Crystal	Symmetry	Theory	Density [g/cm³]	Energy above the convex hull of competing phases [meV/atom]	Atomisation energy per atom [eV atom⁻¹]
HgZnO2 (mercury zinc oxide)	No. 166	r²SCAN	9.20	58	2.87